Calculated properties

Formula; System; Theory; Remark; Result
thermal ALD of Al3Ta on its own Al-terminated (110) face with Ta(N(CH3)2)5 in the first half-cycle and Al(CH3)3 in the second; doses: 10 Pa for 2 s then 100 Pa for 10 s, with 5 s purges; a mean-field microkinetic model on optB88-vdW//rev-vdW-DF2 (worse than guessing on published processes); "this model missed its lab check; the model has no sink for the precursor's carbon, so any that stays limits growth; saturation is unsure, as dense layers rebuild the surface; no growth of Al3Ta, with solid C favoured; that may be false, as this functional puts deposition too far uphill; not yet steady"; "net growth per cycle (GPC) of Al at 300 °C 0.039 atoms/nm²; net growth per cycle (GPC) of Ta at 300 °C 0.013 atoms/nm²"
thermal ALD of RuAl on Al-terminated RuAl(100) from RuCp2, then Al(CH3)2Cl, then H2; doses: 10 Pa for 2 s then 100 Pa for 10 s then 100 Pa for 10 s, with 5 s purges; a mean-field microkinetic model on r²SCAN+rVV10//rev-vdW-DF2 (worse than guessing on published processes); "this model missed its lab check; the model has no sink for the precursor's carbon, so any that stays limits growth; the cycles deposit an excess of the co-reactant's metal, with solid C favoured; the co-reactant alone keeps depositing its own metal"; "net growth per cycle (GPC) of Al at 400 °C 97 atoms/nm²; net growth per cycle (GPC) of Ru at 400 °C 0.054 atoms/nm²"
Al3Sc thermal ALD with alternating ScI3 and Al(C2H5)3 pulses, ScI3 first, on Al3Sc(111) with mixed Al–Sc termination; doses: 10 Pa for 2 s then 100 Pa for 10 s, with 5 s purges; a mean-field microkinetic model on optB88-vdW//rev-vdW-DF2 (worse than guessing on published processes); "this model missed its lab check; the cycles deposit an excess of the co-reactant's metal, with solid Al4C3 favoured; the co-reactant alone keeps depositing its own metal"; "net growth per cycle (GPC) of Al at 100 °C 1.1 atoms/nm²; net growth per cycle (GPC) of Sc at 100 °C 0.00 atoms/nm²"
IrAl thermal ALD with alternating IrF6 and Al(C2H5)3 pulses, IrF6 first, on IrAl(110) with mixed Al–Ir termination; doses: 10 Pa for 2 s then 100 Pa for 10 s, with 5 s purges; a mean-field microkinetic model on rev-vdW-DF2 (worse than guessing on published processes); "this model missed its lab check; saturation is unsure, as dense layers rebuild the surface; no growth of IrAl, with solid AlF3 favoured; that may be false, as this functional puts deposition too far uphill"; "net growth per cycle (GPC) of Al at 100 °C 0.00 atoms/nm²; net growth per cycle (GPC) of Ir at 100 °C 0.00 atoms/nm²; net growth per cycle (GPC) of Al at 200 °C 0.00 atoms/nm²; net growth per cycle (GPC) of Ir at 200 °C 0.00 atoms/nm²; net growth per cycle (GPC) of Al at 300 °C 0.00 atoms/nm²; net growth per cycle (GPC) of Ir at 300 °C 0.00 atoms/nm²"